Compound & Symmetry & Functional & Remark & Result \\
\hline
YbPuSi2O7 & C2 & r²SCAN & - & enthalpy of formation -3.31 eV/atom \\
Cu2Ta3S6 & Cmc2_1 & r²SCAN & metallic, and in good metals electrons carry most of the heat & Pugh's ratio B/G 1.84; P-wave velocity VP 4.94 km/s; shear wave velocity 2.77 km/s; vm 3.08 km/s; Debye temperature θD 355 K; κL,min 0.87 W/(m K) \\
Cs3NiF7 & P4/mbm & r2SCAN+U & - & enthalpy of formation -2.51 eV/atom \\
MgIn2Se2S2 & R-3m & r2SCAN+rVV10 & - & electron occupation of the 5s subshell per indium atom 1.0; occupied In 5s band centre relative to the VBM -5.97 eV; electron occupation of the 5p subshell per indium atom 1.6; electron occupation of the 4p subshell per selenium atom 4.5; occupied Se 4p band centre relative to the VBM -2.33 eV; electron occupation of the 3p subshell per sulfur atom 5.1 \\
Ag5Zn4Al & P4/mmm & r²SCAN & - & ⟨q_Bader⟩(Ag) -0.48 e; ⟨q_Bader⟩(Zn) 0.30 e; ⟨q_Bader⟩(Al) 1.19 e \\
ScCo2Ga3 & Cmcm & r²SCAN & - & enthalpy of formation -0.35 eV/atom \\
MnPd3Zn2 & Cmmm & r²SCAN & - & resistivity–mean free path product along the worst axis 34.4 ×10⁻¹⁶ Ω m² \\
EuMoO4Cl & P-1 & r²SCAN & - & electron occupation of the 2p subshell per oxygen atom 4.7; occupied O 2p band centre relative to the VBM -2.57 eV; electron occupation of the 3p subshell per chlorine atom 5.4; occupied Cl 3p band centre relative to the VBM -0.99 eV \\
LaYS2 & R-3m & r²SCAN & - & cell volume per atom 23.2 Å3/atom \\
ZrCrP & I4/mmm & r²SCAN & - & ⟨q_Bader⟩(Zr) 1.39 e; ⟨q_Bader⟩(Cr) 0.47 e; ⟨q_Bader⟩(P) -1.86 e \\
K2Fe(SO4)F3 & Pbcn & r2SCAN+U & - & elastic shear modulus 16.5 GPa; Young's modulus of elasticity 42.5 GPa; transverse contraction ratio 0.28; D_calc 2.89 g/cm³; K 32.8 GPa; elastic anisotropy index Aᵁ 0.50 \\
AgZnGa & I4mm & r²SCAN & - & L* 89; CIELAB red-green coordinate a* 0.00; b* 1; chroma C* 1 \\
Au8Sn2Bi & C2/m & r²SCAN & - & resistivity–mean free path product along the worst axis 19.6 ×10⁻¹⁶ Ω m² \\
CaBiGaO4 & Cmcm & r2SCAN shifted to the HSE06 gap + SOC & - & refractive index n along [100] at λ = 589 nm 2.17; refractive index along the b axis at 589 nm 2.28; RI at 589 nm (along c) 2.38 \\
CaCuP & P6_3/mmc & r²SCAN & - & imaginary part of the interband dielectric function at 3 eV 14; imaginary part of the interband dielectric function at 5 eV 8.0 \\
Sr3Zn2Al3 & Cmcm & r²SCAN & - & absorption cross section per unit volume of a small sphere in water from 400 to 700 nm 18 μm²/μm³; absorption cross section per unit volume of a small sphere in water from 700 to 1350 nm 6.7 μm²/μm³ \\
PrHBr2 & R3m & r2SCAN+rVV10 & - & mh* (ab plane) 1.3 mₑ; hole effective mass along the c axis 1.2 mₑ \\
SrNi4Sb2 & R-3m & r²SCAN & - & DOS at EF with SOC 0.51 per eV per atom \\
B20 FeGe & - & r²SCAN & - & elastic stiffness C11 186 GPa; elastic stiffness C12 65.9 GPa; elastic stiffness C44 70.5 GPa \\
Sr2Pt4As2P & I-4m2 & r²SCAN & - & density of electronic states at εF 0.63 per eV per atom \\
Pd2Au5Al & Pbam & r²SCAN & - & ε′(633 nm) -8.2; ε2 at 633 nm 12 \\
Rb2ThI2Cl4 & I4/mmm & r2SCAN shifted to the HSE06 gap + SOC & - & RI (long-wavelength limit) 1.78; high-frequency dielectric constant 3.17; refractive index at 589 nm 1.82; long-wavelength birefringence 0.060; Δn at 589 nm 0.073; Abbe value 28 \\
SrAu2Si2 & I4/mmm & r²SCAN & - & ε′(633 nm) -9.1; ε2 at 633 nm 9.5 \\
HfTaNi6 & P-6m2 & r²SCAN & - & electron occupation of the 5d subshell per hafnium atom 3.3; mean energy of the filled hafnium 5d states measured from the Fermi level -3.44 eV; electron occupation of the 5d subshell per tantalum atom 4.1; mean energy of the filled tantalum 5d states measured from the Fermi level -3.51 eV; electron occupation of the 3d subshell per nickel atom 8.8; mean energy of the filled nickel 3d states measured from the Fermi level -2.39 eV \\